| crystal | case | method | result |
|---|---|---|---|
| first transition state in the aqueous cleavage of the Si-O bond of Si(OH)2F-OH by OH⁻ | 3 further explicit waters, etchant at 1 mol/L, associative path; at this point: Si-O forms | ωB97M-V/SMD//B3LYP-D4 | Wiberg bond order between the central Si and the leaving O 0.79; net atomic charge of the silicon centre from intrinsic atomic orbitals 1.97 e; IAO charge on the leaving O -0.94 e; Wiberg bond order (WBO) of the forming silicon–oxygen bond 0.13 |
| intermediate in the aqueous cleavage of the Si-O bond of Si(CH3)(OH)2-OH (a cluster model of a low-k organosilicate) by acid hydrolysis with H3O⁺ | 3 further explicit waters, etchant at 1 mol/L, associative path; at this point: adduct | ωB97M-V/SMD//B3LYP-D4 | Wiberg bond order between the central Si and the leaving O 0.42; net atomic charge of the silicon centre from intrinsic atomic orbitals 1.79 e; IAO charge on the leaving O -0.70 e |
| second transition state for Si–O bond cleavage in Si(OH)F2-OSiH3 (SiO2 cluster model) by H3PO4 in aqueous solution | no further explicit waters, etchant at 1 mol/L, associative path; at this point: H transfer | ωB97M-V/SMD//B3LYP-D4 | Wiberg bond order between the central Si and the leaving O 0.48; net atomic charge of the silicon centre from intrinsic atomic orbitals 1.99 e; IAO charge on the leaving O -0.94 e |
| first transition state in the aqueous cleavage of the Si-O bond of Si(CH2CH2CF3)(CH3)2-OSiH3 (a cluster model of a silylated oxide or low-k film) by acid hydrolysis with H3O⁺ | 3 further explicit waters, etchant at 1 mol/L, associative path; at this point: Si-O forms and H transfer | ωB97M-V/SMD//B3LYP-D4 | Wiberg bond order between the central Si and the leaving O 0.43; net atomic charge of the silicon centre from intrinsic atomic orbitals 1.50 e; IAO charge on the leaving O -0.85 e; Wiberg bond order (WBO) of the forming silicon–oxygen bond 0.23 |
| the second transition state in the aqueous cleavage of the Si-O bond of Si(OH)F2-OH by HF with H3PO4 | 3 further explicit waters, etchant at 1 mol/L, its parts already together, associative path; at this point: H transfer | ωB97M-V/SMD//B3LYP-D4 | Wiberg bond order between the central Si and the leaving O 0.61; net atomic charge of the silicon centre from intrinsic atomic orbitals 2.03 e; IAO charge on the leaving O -0.78 e |
| the first transition state in the aqueous cleavage of the Si-O bond of Si(OSiH3)(OH)2-OSiH3 (a cluster model of SiO2) by OH⁻ | 1 further explicit water, etchant at 1 mol/L, associative path; at this point: Si-O forms and H transfer | ωB97M-V/SMD//B3LYP-D4 | Wiberg bond order between the central Si and the leaving O 0.64; net atomic charge of the silicon centre from intrinsic atomic orbitals 1.89 e; IAO charge on the leaving O -1.03 e; Wiberg bond order (WBO) of the forming silicon–oxygen bond 0.21 |
| second transition state in the aqueous cleavage of the Si-O bond of SiF3-OAl(OH)3⁻ (a cluster model of a silicate of Al) by water | 3 further explicit waters, in pure water, associative path; at this point: H transfer | ωB97M-V/SMD//B3LYP-D4 | Wiberg bond order between the central Si and the leaving O 0.79; net atomic charge of the silicon centre from intrinsic atomic orbitals 2.00 e; IAO charge on the leaving O -1.08 e |
| the second transition state in the aqueous cleavage of the Si-O bond of Si(OSiH3)3-OH (a cluster model of SiO2) by NH2O⁻ | 3 further explicit waters, etchant at 1 mol/L, associative path; at this point: Si-O breaks | ωB97M-V/SMD//B3LYP-D4 | Wiberg bond order between the central Si and the leaving O 0.15; net atomic charge of the silicon centre from intrinsic atomic orbitals 1.90 e; IAO charge on the leaving O -0.91 e |
| third saddle point along the reaction path for Si–O bond rupture by H3PO4 in water-solvated Si(OH)2F-OSiH3 (cluster model for SiO2) | no further explicit waters, etchant at 1 mol/L, associative path; at this point: Si-O breaks | ωB97M-V/SMD//B3LYP-D4 | Wiberg bond order between the central Si and the leaving O 0.25; net atomic charge of the silicon centre from intrinsic atomic orbitals 1.97 e; IAO charge on the leaving O -0.85 e |
| first transition state in the aqueous cleavage of the Si-O bond of Si(OH)3-OH by F⁻ | 6 further explicit waters, etchant at 1 mol/L, associative path; at this point: Si-F forms | ωB97M-V/SMD//B3LYP-D4 | Wiberg bond order between the central Si and the leaving O 0.73; net atomic charge of the silicon centre from intrinsic atomic orbitals 1.90 e; IAO charge on the leaving O -0.92 e; Wiberg bond order (WBO) of the forming silicon–fluorine bond 0.21 |
| the second intermediate in the aqueous cleavage of the Si-O bond of Si(OH)F2-OSiH3 (a cluster model of SiO2) by H3PO4 | 6 further explicit waters, etchant at 1 mol/L, associative path; at this point: adduct | ωB97M-V/SMD//B3LYP-D4 | Wiberg bond order between the central Si and the leaving O 0.38; net atomic charge of the silicon centre from intrinsic atomic orbitals 1.98 e; IAO charge on the leaving O -0.86 e |
| intermediate in the aqueous cleavage of the Si-O bond of Si(OH)2-O in the ring Si(OH)2O(Si(OH)2O) (a cluster model of strained SiO2) by HF with H3O⁺ | 3 further explicit waters, etchant at 1 mol/L, its parts already together, associative path; at this point: adduct | ωB97M-V/SMD//B3LYP-D4 | Wiberg bond order between the central Si and the leaving O 0.48; net atomic charge of the silicon centre from intrinsic atomic orbitals 1.95 e; IAO charge on the leaving O -0.86 e; WBI of the newly formed Si–F bond 0.54 |
| aqueous-phase Si(OH)3-OSi(NH2)3 | before any attack on the bond shown by the dash | ωB97M-V/SMD//B3LYP-D4 | Wiberg bond order between the central Si and the leaving O 0.72; net atomic charge of the silicon centre from intrinsic atomic orbitals 1.95 e; IAO charge on the leaving O -1.03 e; highest occupied MO energy -9.578 eV; LUMO eigenvalue (state may have diffuse character) 0.594 eV |
| the first intermediate in the aqueous cleavage of the Si-O bond of SiF3-OSiH3 (a cluster model of SiO2) by acetic acid | 3 further explicit waters, etchant at 1 mol/L, associative path; at this point: adduct | ωB97M-V/SMD//B3LYP-D4 | Wiberg bond order between the central Si and the leaving O 0.71; net atomic charge of the silicon centre from intrinsic atomic orbitals 2.03 e; IAO charge on the leaving O -1.03 e |